Simulation summary

[RPBE ΔSCF on r²SCAN+rVV10 geometries] bare Mo(110), surface Mo atom (bonded to H and 10 Mo; level with the adsorbate-free surface's top heavy atom; one of 2 alike) beside reacted SiH3Cl (split into SiH2 (on Mo), H (on Mo) and Cl (on Mo)), coverage 0.89 per nm² (remark: its lab check passed, but had no case like this; other products may be lower): Mo 3d5/2 core-level binding energy (CLBE, Fermi-level reference, aligned to one measured peak) = 227.73 eV, ΔE_B(Mo 3d5/2) relative to the substrate line = -0.16 eV
[HSE06 ΔSCF on r²SCAN+rVV10 geometries] germanium (100) surface (2×1) whose dimers each carry one hydrogen atom and one SH group, with all the groups on the same side of the row, Mo atom (in ClMoO2; bonded to 2 O and Cl, and to S of the surface) of the adsorbed product of the step S-H* + MoO2Cl2 → S-MoO2Cl* + HCl, θ = 0.78 nm⁻² (remark: its lab check passed, but had no case like this; its calibration, in a metal, may not carry over; the product may have lower forms; less sure, as electrons probably drifted into a level that the hole pulls down; functionals disagree widely; less sure for a transition metal in a compound): binding energy E_b of the molybdenum 3d5/2 level with respect to the vacuum level of the surface without adsorbates (calibrated to one measured line) = 236.72 eV